Hf3SiC (Cmcm, #63) | r²SCAN, intrinsic part, bands filled at 300 K | collinear spin Hall conductivity from r2SCAN with spins parallel to the spin current 79 ħ/e S/cm | spin-Hall conductivity (SHC) at the r²SCAN level -161 ħ/e S/cm
rhombohedral nickel subselenide (R32, #155) | r²SCAN, intrinsic part, bands filled at 300 K | collinear spin Hall conductivity from r2SCAN with spins parallel to the spin current 43 ħ/e S/cm | spin-Hall conductivity (SHC) at the r²SCAN level 126 ħ/e S/cm
LaPdTl intermetallic (P-62m, #189) | r²SCAN, intrinsic part, bands filled at 300 K | collinear spin Hall conductivity from r2SCAN with spins parallel to the spin current 238 ħ/e S/cm | spin-Hall conductivity (SHC) at the r²SCAN level 144 ħ/e S/cm
filled β-Mn-type Mo3Re2C | r²SCAN, intrinsic part, bands filled at 300 K | collinear spin Hall conductivity from r2SCAN with spins parallel to the spin current 0 ħ/e S/cm | spin-Hall conductivity (SHC) at the r²SCAN level -63 ħ/e S/cm
PbCu2Te2S (Imm2, #44) | r²SCAN, intrinsic part, bands filled at 300 K | collinear spin Hall conductivity from r2SCAN with spins parallel to the spin current 92 ħ/e S/cm | spin-Hall conductivity (SHC) at the r²SCAN level 215 ħ/e S/cm
YTa2N4 (yttrium tantalum nitride) (Cmcm, #63) | r²SCAN, intrinsic part, bands filled at 300 K | collinear spin Hall conductivity from r2SCAN with spins parallel to the spin current 73 ħ/e S/cm | spin-Hall conductivity (SHC) at the r²SCAN level -17 ħ/e S/cm
Hf6CN5 (C2/m) | r²SCAN, intrinsic part, bands filled at 300 K | collinear spin Hall conductivity from r2SCAN with spins parallel to the spin current 77 ħ/e S/cm | spin-Hall conductivity (SHC) at the r²SCAN level -122 ħ/e S/cm
Pd5Au2 intermetallic (C2/c, #15) | r²SCAN, intrinsic part, bands filled at 300 K (remark: without its moments) | collinear spin Hall conductivity from r2SCAN with spins parallel to the spin current 415 ħ/e S/cm | spin-Hall conductivity (SHC) at the r²SCAN level 893 ħ/e S/cm
ZrTa3B4 (Pmm2) | r²SCAN, intrinsic part, bands filled at 300 K | collinear spin Hall conductivity from r2SCAN with spins parallel to the spin current 222 ħ/e S/cm | spin-Hall conductivity (SHC) at the r²SCAN level -827 ħ/e S/cm
PtTe2 (P-3m1) | r²SCAN, intrinsic part, bands filled at 300 K | collinear spin Hall conductivity from r2SCAN with spins parallel to the spin current 43 ħ/e S/cm | spin-Hall conductivity (SHC) at the r²SCAN level 0 ħ/e S/cm
YTe2 (P4/nmm) | r²SCAN, intrinsic part, bands filled at 300 K | collinear spin Hall conductivity from r2SCAN with spins parallel to the spin current 72 ħ/e S/cm | spin-Hall conductivity (SHC) at the r²SCAN level -32 ħ/e S/cm
La4IrHg (F-43m) | r²SCAN, intrinsic part, bands filled at 300 K | collinear spin Hall conductivity from r2SCAN with spins parallel to the spin current 0 ħ/e S/cm | spin-Hall conductivity (SHC) at the r²SCAN level 143 ħ/e S/cm